Computed values

Mg3RhBi (Pmma, #51) was studied in r²SCAN, where its absorptive part of the interband relative permittivity at 3 eV equals 15 and its absorptive part of the interband relative permittivity at 5 eV equals 5.8.